Computed values

Compound, Case, Method, Remark, Result
a-InGaZnO₄, "O atom (of a hydroxyl; neighbours Ga at 2.02 Å (which has 6 O), In at 2.23 Å (5 O), In at 2.48 Å (5 O); H at 0.981 Å; 0.98 Å from the defect) at interstitial H (charge +1; as a hydroxyl; nearest metals In at 2.3 Å, Ga at 2.4 Å, In at 2.5 Å, Ga at 2.6 Å and Ga at 2.9 Å), smeared by 1 eV, energy axis anchored to the peak position measured for ZnO", r2SCAN with a full core hole, such values missed their lab check; a learned potential made the glass, O K-edge absorption onset at a cross section of 0.25 Mb 533.44 eV; center of gravity of the O K-edge absorption from 528 to 548 eV 539.33 eV; position of the 1st of 3 absorption peaks at the O K edge 534.5 eV; energy of the 2nd of 3 maxima in the oxygen K-edge X-ray absorption spectrum 536.5 eV; position of the 3rd of 3 oxygen K-edge X-ray absorption peaks 540.2 eV
amorphous indium-zinc oxide (1:1 In:Zn), "O atom (of a hydroxyl; neighbours Zn at 1.96 Å (which has 5 O), Zn at 2.05 Å (4 O), In at 2.25 Å (5 O); H at 0.976 Å; 0.98 Å from the defect) at interstitial H (charge +1; as a hydroxyl; nearest metals Zn at 2.3 Å, Zn at 2.5 Å, In at 2.7 Å, Zn at 2.7 Å and In at 2.9 Å), smeared by 1 eV, energy axis anchored to the peak position measured for ZnO", r2SCAN with a full core hole, such values missed their lab check; a learned potential made the glass; includes a lasting rearrangement of the glass, O K-edge absorption onset at a cross section of 0.25 Mb 533.90 eV; center of gravity of the O K-edge absorption from 528 to 548 eV 539.37 eV; position of the 1st of 2 absorption peaks at the O K edge 537.4 eV; energy of the 2nd of 2 maxima in the oxygen K-edge X-ray absorption spectrum 544.2 eV